Within rev-vdW-DF2, a 6-layer stack of MoSe2 in AbA BcB AbA BcB AbA BcB stacking (sites lettered from the bottom, anions in capitals) (remark: not checked against measurements) is found to have a spacing between the facing atomic planes of layers 1 and 2 (from the bottom) of 3.152 Å, a spacing between the facing atomic planes of layers 2 and 3 (from the bottom) of 3.154 Å, a spacing between the facing atomic planes of layers 3 and 4 (from the bottom) of 3.155 Å, a spacing between the facing atomic planes of layers 4 and 5 (from the bottom) of 3.154 Å and a spacing between the facing atomic planes of layers 5 and 6 (from the bottom) of 3.154 Å. Within r2SCAN+rVV10, a 3-layer stack of H-MoTe2 in AbA CaC AcA stacking (sites lettered from the bottom, anions in capitals) is found to have a spacing between the facing atomic planes of layers 1 and 2 (from the bottom) of 3.569 Å and a spacing between the facing atomic planes of layers 2 and 3 (from the bottom) of 3.527 Å. Within optB86b-vdW, a 5-layer stack of WSe2 in AbA BcB CbC AcA CbC stacking (sites lettered from the bottom, anions in capitals) (remark: not checked against measurements) is found to have a spacing between the facing atomic planes of layers 1 and 2 (from the bottom) of 3.198 Å, a spacing between the facing atomic planes of layers 2 and 3 (from the bottom) of 3.187 Å, a spacing between the facing atomic planes of layers 3 and 4 (from the bottom) of 3.199 Å and a spacing between the facing atomic planes of layers 4 and 5 (from the bottom) of 3.199 Å. a 3-layer stack of MoS2 in AbA BcB CbC stacking (sites lettered from the bottom, anions in capitals) was studied in rev-vdW-DF2 (remark: not checked against measurements), where its spacing between the facing atomic planes of layers 1 and 2 (from the bottom) equals 3.018 Å and its spacing between the facing atomic planes of layers 2 and 3 (from the bottom) equals 3.042 Å. 4-layer WS2 with AbA BcB CbC BaB stacking (sites lettered from the bottom, anions in capitals) was studied in r2SCAN+rVV10, where its spacing between the facing atomic planes of layers 1 and 2 (from the bottom) equals 3.129 Å, its spacing between the facing atomic planes of layers 2 and 3 (from the bottom) equals 3.129 Å and its spacing between the facing atomic planes of layers 3 and 4 (from the bottom) equals 3.129 Å. Within optB86b-vdW, a 3-layer stack of MoSi2N4 in AbBcBbA CaAbAaC AcCbCcA stacking (sites lettered from the bottom, anions in capitals) (remark: not checked against measurements) is found to have a spacing between the facing atomic planes of layers 1 and 2 (from the bottom) of 2.987 Å and a spacing between the facing atomic planes of layers 2 and 3 (from the bottom) of 2.887 Å. a 4-layer stack of InSe in AbbA BccB CbbC BccB stacking (sites lettered from the bottom, anions in capitals) was studied in r2SCAN+rVV10, where its spacing between the facing atomic planes of layers 1 and 2 (from the bottom) equals 3.118 Å, its spacing between the facing atomic planes of layers 2 and 3 (from the bottom) equals 3.160 Å and its spacing between the facing atomic planes of layers 3 and 4 (from the bottom) equals 3.166 Å. the AbA BaB AbA configuration of a MoS2/WS2/MoS2 heterostack (bottom → top) (sites lettered from the bottom, anions in capitals, strained to a common lattice) was studied in LDA (remark: not checked against measurements), where its spacing between the facing atomic planes of layers 1 and 2 (from the bottom) equals 2.938 Å and its spacing between the facing atomic planes of layers 2 and 3 (from the bottom) equals 2.938 Å. a MoSe2/WSe2/WSe2 trilayer with AbA BaB AbA stacking (bottom to top) (sites lettered from the bottom, anions in capitals, strained to a common lattice) was studied in optB86b-vdW (remark: not checked against measurements), where its spacing between the facing atomic planes of layers 1 and 2 (from the bottom) equals 3.180 Å and its spacing between the facing atomic planes of layers 2 and 3 (from the bottom) equals 3.188 Å. Within rev-vdW-DF2, a 4-layer stack of GaS in AbbA BccB CaaC AbbA stacking (sites lettered from the bottom, anions in capitals) (remark: not checked against measurements) is found to have a spacing between the facing atomic planes of layers 1 and 2 (from the bottom) of 3.135 Å, a spacing between the facing atomic planes of layers 2 and 3 (from the bottom) of 3.121 Å and a spacing between the facing atomic planes of layers 3 and 4 (from the bottom) of 3.133 Å. Within rev-vdW-DF2, a stack of α-In2Se3-type In2S3 (fourfold side up), α-In2Se3-type In2S3 (fourfold side down) and α-In2Se3-type In2S3 (fourfold side down) (bottom to top) in AcBbA BcCaB CaAbC stacking (sites lettered from the bottom, anions in capitals) (remark: not checked against measurements; rough, as the gap is nearly or fully closed) is found to have a spacing between the facing atomic planes of layers 1 and 2 (from the bottom) of 2.956 Å and a spacing between the facing atomic planes of layers 2 and 3 (from the bottom) of 2.873 Å. a 5-layer stack of BN in Ab Bc Ab Ca Ac stacking (sites lettered from the bottom, anions in capitals) was studied in optB86b-vdW (remark: not checked against measurements), where its spacing between the facing atomic planes of layers 1 and 2 (from the bottom) equals 3.258 Å, its spacing between the facing atomic planes of layers 2 and 3 (from the bottom) equals 3.249 Å, its spacing between the facing atomic planes of layers 3 and 4 (from the bottom) equals 3.247 Å and its spacing between the facing atomic planes of layers 4 and 5 (from the bottom) equals 3.271 Å.